Computed values

crystal & space group & case & theory & result \\
\hline
an isolated pair of neutral Mn and Rb atoms & - & lowest electronic state found & scalar-relativistic r²SCAN & energy spacing of the two most stable electronic configurations identified at an interatomic distance of 3.25 Å 0.07 eV; energy spacing of the two most stable electronic configurations identified at an interatomic distance of 3.5 Å 0.27 eV \\
o-HfO$_2$ & Pca2$_1$, No. 29 & Si$_\text{Hf}$–Zr$_\text{Hf}$ complex, C1 geometry, q = -2 & HSE06 at r²SCAN's lattice & shortest Si–O bond length at the defect 1.749 Å \\